Calculated properties

r2SCAN on a learned potential's paths gives migration of the Mg vacancy in hexagonal intermetallic Mg2IrSn (No. 194) (path: the easiest) a migration barrier of 0.03 eV.
r2SCAN gives diffusion of interstitial Co in aluminum arsenide (AlAs) (q=+1, unpaired electrons: 2) an E_mig for diffusion in three dimensions of 0.80 eV.
HSE06 gives Zn migration by the interstitial mechanism in MgO (Fm-3m) (rock-salt, charge +2) a barrier to long-range migration in three dimensions of 0.86 eV.
r2SCAN gives diffusion of interstitial Ti in bixbyite Y2O3 (No. 206) (q=+4) (remark: r2SCAN's barrier changed by -0.51 eV from the smaller supercell to the larger, so it may not be converged in the cell's size) a barrier to long-range migration in three dimensions of 1.83 eV.
RPA+ on r2SCAN's orbitals gives diffusion of interstitial Fe in 3C-SiC (q=+2) (remark: At the highest saddle the closed shell isn't the lowest electronic state; If the spin changes on the way, to 4 unpaired electrons, the barrier in r2SCAN could be as low as 2.76 eV; If the spin changes on the way, to 4 unpaired electrons, the barrier in HSE06 could be as low as 2.55 eV; If the spin changes on the way, to 2 unpaired electrons, the barrier in r2SCAN in the smaller cell could be as low as 2.86 eV; this method missed its lab check) an E_mig for diffusion in three dimensions of 3.28 eV.
CCSD(T) embedded in RPA+ gives diffusion of interstitial N in corundum Al2O3 (q=+3) (remark: r2SCAN's barrier changed by +0.36 eV from the smaller supercell to the larger, so it may not be converged in the cell's size; r2SCAN's value in the smaller cell, where this and the later corrections are taken, differs from the larger cell's by 0.36 eV; this method missed its lab check) an E_mig for diffusion in three dimensions of 3.42 eV.
HSE06 gives diffusion of interstitial H in zircon-type HfSiO4 (q=+1) (remark: this method missed its lab check) a [0 0 1] migration barrier of 0.39 eV.
When Ti (β, Im-3m) is measured, the activation energy of diffusion is 60.2 kcal/mol (polycrystal, for Cu, 1233 to 1733 K, high-energy term of two-exponential fit). r2SCAN gives migration of the Cu_Ti–V_Ti pair in hcp Ti (No. 194) a (0 0 1) in-plane migration barrier of 0.89 eV, a highest transition-state energy among solute hops of 0.89 eV, an upper bound for the barrier height of long-range 3-D migration of 1.09 eV, a Q (diffusion) of 3.18 eV, a monovacancy formation energy of 2.34 eV and an impurity-vacancy binding energy (positive for attraction) of 0.06 eV.
HSE06 on a learned potential's paths gives migration of the Be vacancy in zincblende BeSe (ion charge: 2, path: the easiest) a migration barrier of 1.67 eV.
HSE06 predicts that diffusion of interstitial Pt in indium phosphide (InP) (q=0) has an E_mig for diffusion in three dimensions of 0.91 eV.
HSE06 gives diffusion of interstitial Si in zincblende ZnS (q=+4) (remark: In r2SCAN a form with the displaced host atom further from the guest, or the host further rearranged, lies up to 0.5 eV below the lowest compact form; this method missed its lab check) an E_mig for diffusion in three dimensions of 2.35 eV.
HSE06 gives Cr migration by the interstitial mechanism in Si (Fd-3m) (diamond-cubic, charge +1, unpaired electrons: 5) a barrier to long-range migration in three dimensions of 0.75 eV.
HSE06 on a learned potential's paths predicts that migration of the Zn vacancy in orthorhombic zinc vanadium oxide (Zn3V2O8) (No. 64) (ion charge: 2, path: the easiest) has a migration barrier of 0.78 eV.
r2SCAN predicts that Al migration by the interstitial mechanism in SrTiO3 (tetragonal, charge +3) (remark: this method missed its lab check) has an E_mig for diffusion in three dimensions of 0.42 eV.
HSE06 predicts that diffusion of interstitial H in zinc selenide (ZnSe) (q=-1) has a barrier to long-range migration in three dimensions of 1.08 eV.
HSE06 predicts that diffusion of interstitial Br in bixbyite Sc2O3 (No. 206) (q=-1) (remark: In r2SCAN a form with the displaced host atom further from the guest, or the host further rearranged, lies up to 1.2 eV below the lowest compact form) has a barrier to long-range migration in three dimensions of 1.70 eV.
CCSD(T) embedded in RPA+ gives Ge migration by the interstitial mechanism in TiO2 (anatase, charge +4) (remark: this method missed its lab check) an E_mig for diffusion in three dimensions of 1.38 eV.
CCSD(T) embedded in RPA+ gives H migration by the interstitial mechanism in BAs (zinc-blende, charge +1) (remark: The region's orbitals weren't clearly set apart from the rest in both structures, so the two regions may not be alike; The program warned of embedding_orbital_count_uncertain; this method missed its lab check) an E_mig for diffusion in three dimensions of 0.72 eV.
r2SCAN predicts that diffusion of interstitial Pt in α-quartz SiO2 (No. 154) (q=+2) has a [0 0 1] migration barrier of 0.72 eV and an upper bound for the barrier height of long-range 3-D migration of 1.96 eV.
r2SCAN predicts that diffusion of interstitial Ti in orthorhombic Si2N2O (No. 36) (q=+2, unpaired electrons: 2) has a [0 0 1] migration barrier of 0.90 eV.
HSE06 on a learned potential's paths gives migration of the Y vacancy in pyrochlore Y2Ti2O7 (ion charge: 3, path: the easiest) a migration barrier of 2.14 eV.
r2SCAN predicts that diffusion of interstitial Al in hexagonal BN (No. 194) (q=+1) has a (0 0 1) in-plane migration barrier of 0.17 eV.
r2SCAN predicts that migration of the Mo_Cu–V_Cu pair in Cu has a barrier to long-range migration in three dimensions of 0.82 eV, a highest transition-state energy among solute hops of 0.82 eV, a Q (diffusion) of 1.99 eV, a monovacancy formation energy of 1.18 eV and an impurity-vacancy binding energy (positive for attraction) of 0.01 eV.
r2SCAN gives diffusion of interstitial Co in zinc telluride (ZnTe) (q=+1, unpaired electrons: 2) (remark: The search reached its limit of time before it had tried every likely hop, so a lower path is likelier than usual; this method missed its lab check) an E_mig for diffusion in three dimensions of 0.35 eV.
r2SCAN gives diffusion of interstitial Cu in diamond-cubic C (q=0, unpaired electrons: 1) an E_mig for diffusion in three dimensions of 0.24 eV.
RPA+ on r2SCAN's orbitals predicts that diffusion of interstitial B in cadmium telluride (CdTe) (q=+3) (remark: this method missed its lab check) has an E_mig for diffusion in three dimensions of 1.06 eV.
RPA+ on r2SCAN's orbitals gives Au migration by the interstitial mechanism in ZnO (wurtzite, charge +1) (remark: this method missed its lab check) an E_mig for diffusion in three dimensions of 1.09 eV.
RPA+ on r2SCAN's orbitals predicts that migration of the Al_Hf–V_Hf pair in monoclinic HfO2 (q=-5) (remark: The guest and the vacancy have formal charges of one sign, so they may repel, and be kept together only by the definition; this method missed its lab check) has a [0 0 1] migration barrier of 2.05 eV.
RPA+ on r2SCAN's orbitals gives S migration by the vacancy mechanism in GaAs (zinc-blende, on As's site, paired with a vacancy of As, charge +2) (remark: The guest and the vacancy have formal charges of one sign, so they may repel, and be kept together only by the definition; this method missed its lab check) an E_mig for diffusion in three dimensions of 2.31 eV.
HSE06 gives Cr migration by the interstitial mechanism in SnO2 (P42/mnm) (rutile, charge +3, unpaired electrons: 3) (remark: By the program's test, r2SCAN's top is a crossing of two electronic states, and not a smooth saddle) a [0 0 1] migration barrier of 1.70 eV.
HSE06 gives Cl migration by the vacancy mechanism in Ga2O3 (β-phase, on O's site, paired with a vacancy of O, charge +1) (remark: this method missed its lab check) a [0 1 0] migration barrier of 3.94 eV.
HSE06 on a learned potential's paths predicts that O migration by the vacancy mechanism in BaNb2O6 (C2221) (charge: -2, path: the easiest) has a migration barrier of 1.47 eV.